Relaxed structures from a DFT study of NH2 adsorbed on Ru(0001) precovered with 2.9 PF3 per nm²

They can include metastable forms and reference structures, such as a clean host or a free molecule. Learned potentials proposed many of the starting structures, and made any amorphous part.

A slab (F9H2NP3Ru64), relaxed in rev-vdW-DF2 with the first 32 atoms held:
79
Lattice="10.8425 0 0 -5.4212 9.3898 0 0 0 22.5" pbc="T T F"
Ru 0 1.565 6
Ru 2.711 1.565 6
Ru 5.421 1.565 6
Ru 8.132 1.565 6
Ru -1.355 3.912 6
Ru 1.355 3.912 6
Ru 4.066 3.912 6
Ru 6.777 3.912 6
Ru -2.711 6.26 6
Ru 0 6.26 6
Ru 2.711 6.26 6
Ru 5.421 6.26 6
Ru -4.066 8.607 6
Ru -1.355 8.607 6
Ru 1.355 8.607 6
Ru 4.066 8.607 6
Ru 1.355 0.783 8.138
Ru 4.066 0.783 8.138
Ru 6.777 0.783 8.138
Ru 9.487 0.783 8.138
Ru 0 3.13 8.138
Ru 2.711 3.13 8.138
Ru 5.421 3.13 8.138
Ru 8.132 3.13 8.138
Ru -1.355 5.477 8.138
Ru 1.355 5.477 8.138
Ru 4.066 5.477 8.138
Ru 6.777 5.477 8.138
Ru -2.711 7.825 8.138
Ru 0 7.825 8.138
Ru 2.711 7.825 8.138
Ru 5.421 7.825 8.138
Ru -0.004 1.57 10.284
Ru 2.733 1.561 10.257
Ru 5.429 1.554 10.267
Ru 8.136 1.557 10.264
Ru -1.354 3.903 10.273
Ru 1.361 3.9 10.277
Ru 4.072 3.913 10.263
Ru 6.791 3.914 10.267
Ru -2.701 6.247 10.261
Ru 2.727 6.245 10.258
Ru 0.001 6.26 10.26
Ru 5.425 6.256 10.253
Ru -4.068 8.595 10.26
Ru -1.345 8.606 10.269
Ru 1.356 8.61 10.264
Ru 4.08 8.609 10.263
Ru 1.347 0.741 12.292
Ru 4.086 0.768 12.325
Ru 6.777 0.783 12.329
Ru 9.486 0.788 12.334
Ru 8.157 3.12 12.33
Ru -1.343 5.468 12.325
Ru 1.347 5.512 12.3
Ru 4.079 5.489 12.32
Ru 6.781 5.475 12.323
Ru 0.001 7.835 12.324
Ru 5.421 7.806 12.319
Ru 0.038 3.128 12.399
Ru 2.658 3.119 12.383
Ru 5.425 3.131 12.424
Ru -2.707 7.812 12.442
Ru 2.718 7.827 12.439
N 1.36 3.077 14.051
P 5.322 3.148 14.624
P 2.684 7.755 14.636
P -2.734 7.877 14.638
H 1.375 2.248 14.656
H 1.366 3.901 14.662
F 4.619 1.952 15.397
F 4.57 4.323 15.385
F 2.102 6.47 15.378
F -3.32 9.159 15.385
F 6.648 3.181 15.486
F -3.54 6.795 15.469
F -1.385 7.786 15.465
F 4.033 7.85 15.464
F 1.873 8.831 15.468

A slab (F9H2NP3Ru64), relaxed in rev-vdW-DF2 with the first 32 atoms held:
79
Lattice="10.8425 0 0 -5.4212 9.3898 0 0 0 22.5" pbc="T T F"
Ru 0 1.565 6
Ru 2.711 1.565 6
Ru 5.421 1.565 6
Ru 8.132 1.565 6
Ru -1.355 3.912 6
Ru 1.355 3.912 6
Ru 4.066 3.912 6
Ru 6.777 3.912 6
Ru -2.711 6.26 6
Ru 0 6.26 6
Ru 2.711 6.26 6
Ru 5.421 6.26 6
Ru -4.066 8.607 6
Ru -1.355 8.607 6
Ru 1.355 8.607 6
Ru 4.066 8.607 6
Ru 1.355 0.783 8.138
Ru 4.066 0.783 8.138
Ru 6.777 0.783 8.138
Ru 9.487 0.783 8.138
Ru 0 3.13 8.138
Ru 2.711 3.13 8.138
Ru 5.421 3.13 8.138
Ru 8.132 3.13 8.138
Ru -1.355 5.477 8.138
Ru 1.355 5.477 8.138
Ru 4.066 5.477 8.138
Ru 6.777 5.477 8.138
Ru -2.711 7.825 8.138
Ru 0 7.825 8.138
Ru 2.711 7.825 8.138
Ru 5.421 7.825 8.138
Ru 5.426 1.544 10.25
Ru 5.423 6.241 10.249
Ru -0.005 1.561 10.262
Ru 2.733 1.571 10.28
Ru 8.135 1.566 10.283
Ru -1.355 3.901 10.275
Ru 1.359 3.898 10.277
Ru 4.072 3.912 10.265
Ru 6.786 3.914 10.266
Ru 0.001 6.242 10.252
Ru -2.702 6.264 10.266
Ru 2.728 6.26 10.264
Ru -4.056 8.592 10.26
Ru -1.355 8.607 10.27
Ru 1.367 8.61 10.268
Ru 4.07 8.609 10.264
Ru 1.372 0.74 12.29
Ru 4.057 0.762 12.329
Ru 6.801 0.783 12.331
Ru 9.464 0.788 12.331
Ru 8.157 3.126 12.328
Ru -1.376 5.463 12.321
Ru 1.378 5.514 12.298
Ru 4.041 5.488 12.324
Ru 6.807 5.476 12.324
Ru -2.705 7.812 12.322
Ru 2.717 7.835 12.319
Ru 0.032 3.113 12.399
Ru 2.65 3.13 12.384
Ru 5.422 3.122 12.428
Ru -0.001 7.821 12.445
Ru 5.42 7.803 12.443
N 1.345 3.079 14.052
P 5.283 3.14 14.622
P 0.033 7.738 14.639
P 5.448 7.885 14.638
H 1.341 2.252 14.658
H 1.338 3.905 14.66
F 4.532 1.968 15.389
F 4.549 4.337 15.368
F 0.524 6.412 15.379
F -4.921 9.222 15.37
F 6.594 3.138 15.508
F 6.356 6.891 15.47
F 4.119 7.681 15.475
F -1.3 7.928 15.474
F 0.927 8.749 15.467

A slab (F9H2NP3Ru64), relaxed in rev-vdW-DF2 with the first 32 atoms held:
79
Lattice="10.8425 0 0 -5.4212 9.3898 0 0 0 22.5" pbc="T T F"
Ru 0 1.565 6
Ru 2.711 1.565 6
Ru 5.421 1.565 6
Ru 8.132 1.565 6
Ru -1.355 3.912 6
Ru 1.355 3.912 6
Ru 4.066 3.912 6
Ru 6.777 3.912 6
Ru -2.711 6.26 6
Ru 0 6.26 6
Ru 2.711 6.26 6
Ru 5.421 6.26 6
Ru -4.066 8.607 6
Ru -1.355 8.607 6
Ru 1.355 8.607 6
Ru 4.066 8.607 6
Ru 1.355 0.783 8.138
Ru 4.066 0.783 8.138
Ru 6.777 0.783 8.138
Ru 9.487 0.783 8.138
Ru 0 3.13 8.138
Ru 2.711 3.13 8.138
Ru 5.421 3.13 8.138
Ru 8.132 3.13 8.138
Ru -1.355 5.477 8.138
Ru 1.355 5.477 8.138
Ru 4.066 5.477 8.138
Ru 6.777 5.477 8.138
Ru -2.711 7.825 8.138
Ru 0 7.825 8.138
Ru 2.711 7.825 8.138
Ru 5.421 7.825 8.138
Ru 0.004 1.569 10.269
Ru 2.723 1.561 10.268
Ru 5.421 1.563 10.267
Ru 8.136 1.571 10.272
Ru -1.348 3.901 10.276
Ru 1.374 3.901 10.254
Ru 4.076 3.902 10.269
Ru 6.771 3.898 10.253
Ru 0.013 6.249 10.28
Ru -2.709 6.25 10.278
Ru 2.705 6.258 10.259
Ru 5.438 6.257 10.261
Ru -4.065 8.595 10.26
Ru -1.348 8.613 10.258
Ru 1.367 8.597 10.261
Ru 4.073 8.591 10.255
Ru 9.488 0.714 12.297
Ru 4.068 0.778 12.329
Ru 2.72 3.118 12.321
Ru 5.417 3.122 12.322
Ru -1.351 5.529 12.305
Ru 1.344 5.476 12.325
Ru 6.794 5.475 12.323
Ru -2.699 7.81 12.323
Ru -0.006 7.807 12.323
Ru 2.706 7.811 12.32
Ru 5.431 7.81 12.324
Ru 1.361 0.763 12.438
Ru 6.771 0.764 12.439
Ru -0.043 3.144 12.396
Ru 8.183 3.148 12.395
Ru 4.068 5.476 12.435
N -1.353 3.098 14.046
P 1.496 0.651 14.629
P 6.641 0.726 14.633
P 4.069 5.541 14.636
H 9.495 2.272 14.653
H -1.353 3.924 14.654
F -3.386 8.73 15.343
F 2.385 1.685 15.435
F 5.897 1.885 15.418
F 5.358 5.1 15.444
F 3.83 6.914 15.396
F 0.53 8.903 15.385
F 7.973 0.744 15.506
F 0.183 0.806 15.519
F 3.021 4.685 15.458

A slab (F9H2NP3Ru64), relaxed in rev-vdW-DF2 with the first 32 atoms held:
79
Lattice="10.8425 0 0 -5.4212 9.3898 0 0 0 22.5" pbc="T T F"
Ru 0 1.565 6
Ru 2.711 1.565 6
Ru 5.421 1.565 6
Ru 8.132 1.565 6
Ru -1.355 3.912 6
Ru 1.355 3.912 6
Ru 4.066 3.912 6
Ru 6.777 3.912 6
Ru -2.711 6.26 6
Ru 0 6.26 6
Ru 2.711 6.26 6
Ru 5.421 6.26 6
Ru -4.066 8.607 6
Ru -1.355 8.607 6
Ru 1.355 8.607 6
Ru 4.066 8.607 6
Ru 1.355 0.783 8.138
Ru 4.066 0.783 8.138
Ru 6.777 0.783 8.138
Ru 9.487 0.783 8.138
Ru 0 3.13 8.138
Ru 2.711 3.13 8.138
Ru 5.421 3.13 8.138
Ru 8.132 3.13 8.138
Ru -1.355 5.477 8.138
Ru 1.355 5.477 8.138
Ru 4.066 5.477 8.138
Ru 6.777 5.477 8.138
Ru -2.711 7.825 8.138
Ru 0 7.825 8.138
Ru 2.711 7.825 8.138
Ru 5.421 7.825 8.138
Ru -4.074 8.61 10.247
Ru 0.012 1.547 10.263
Ru 2.719 1.556 10.265
Ru 5.426 1.555 10.267
Ru 8.124 1.57 10.252
Ru -1.363 3.907 10.272
Ru 1.37 3.915 10.281
Ru 4.059 3.914 10.254
Ru 6.79 3.912 10.27
Ru -2.712 6.246 10.264
Ru -0.002 6.25 10.266
Ru 2.72 6.251 10.273
Ru 5.431 6.251 10.274
Ru -1.35 8.602 10.261
Ru 1.373 8.602 10.275
Ru 4.073 8.594 10.263
Ru 1.37 0.791 12.323
Ru 4.063 0.782 12.322
Ru 6.764 0.768 12.321
Ru 0.011 3.082 12.288
Ru 2.701 3.108 12.327
Ru 8.129 3.133 12.329
Ru 4.059 5.491 12.325
Ru 6.779 5.469 12.329
Ru 2.7 7.81 12.325
Ru 5.409 7.798 12.325
Ru 0.027 7.879 12.31
Ru 9.476 0.768 12.442
Ru 5.415 3.132 12.443
Ru -1.322 5.434 12.396
Ru 1.312 5.469 12.39
Ru -2.723 7.832 12.432
N 0.008 5.35 14.038
P 9.438 0.79 14.636
P 5.374 3.155 14.642
H 0.017 4.508 14.625
P -2.721 7.901 14.627
H -0.004 6.16 14.666
F 8.062 0.821 15.425
F 5.049 1.828 15.446
F -0.713 1.988 15.427
F 4.359 4.098 15.415
F -1.345 7.752 15.427
F -3.222 9.189 15.401
F 6.67 3.566 15.456
F -3.532 6.835 15.471
F 4.673 9.001 15.466

A slab (F9H2NP3Ru64), relaxed in rev-vdW-DF2 with the first 32 atoms held:
79
Lattice="10.8425 0 0 -5.4212 9.3898 0 0 0 22.5" pbc="T T F"
Ru 0 1.565 6
Ru 2.711 1.565 6
Ru 5.421 1.565 6
Ru 8.132 1.565 6
Ru -1.355 3.912 6
Ru 1.355 3.912 6
Ru 4.066 3.912 6
Ru 6.777 3.912 6
Ru -2.711 6.26 6
Ru 0 6.26 6
Ru 2.711 6.26 6
Ru 5.421 6.26 6
Ru -4.066 8.607 6
Ru -1.355 8.607 6
Ru 1.355 8.607 6
Ru 4.066 8.607 6
Ru 1.355 0.783 8.138
Ru 4.066 0.783 8.138
Ru 6.777 0.783 8.138
Ru 9.487 0.783 8.138
Ru 0 3.13 8.138
Ru 2.711 3.13 8.138
Ru 5.421 3.13 8.138
Ru 8.132 3.13 8.138
Ru -1.355 5.477 8.138
Ru 1.355 5.477 8.138
Ru 4.066 5.477 8.138
Ru 6.777 5.477 8.138
Ru -2.711 7.825 8.138
Ru 0 7.825 8.138
Ru 2.711 7.825 8.138
Ru 5.421 7.825 8.138
Ru 5.413 1.571 10.248
Ru 4.053 8.608 10.248
Ru 0.009 1.546 10.269
Ru 2.713 1.553 10.27
Ru 8.145 1.564 10.263
Ru -1.358 3.914 10.285
Ru 1.358 3.92 10.262
Ru 4.077 3.911 10.273
Ru 6.782 3.9 10.28
Ru 0.006 6.246 10.277
Ru 5.429 6.248 10.265
Ru -2.721 6.254 10.257
Ru 2.726 6.25 10.262
Ru -4.054 8.602 10.258
Ru -1.35 8.603 10.275
Ru 1.371 8.592 10.258
Ru 1.365 0.759 12.326
Ru 4.054 0.764 12.323
Ru 9.497 0.787 12.319
Ru -0.018 3.067 12.3
Ru 5.43 3.144 12.331
Ru 8.132 3.133 12.331
Ru 6.781 5.447 12.325
Ru 4.066 5.47 12.323
Ru -2.692 7.835 12.321
Ru 2.704 7.808 12.32
Ru -0.003 7.858 12.297
Ru 6.78 0.785 12.443
Ru 2.713 3.112 12.444
Ru -1.326 5.475 12.393
Ru 1.307 5.495 12.398
Ru 5.416 7.821 12.438
N -0.022 5.478 14.043
P 6.827 0.744 14.637
P 2.737 2.997 14.636
H -0.039 6.311 14.642
P 5.465 7.788 14.637
H -0.013 4.659 14.66
F 8.214 0.72 15.407
F 3.233 1.683 15.371
F 6.492 6.845 15.393
F 0.736 8.924 15.426
F -5.055 9.109 15.45
F 6.17 1.909 15.486
F 1.38 3.146 15.465
F 3.581 4.03 15.489
F 4.179 7.36 15.458
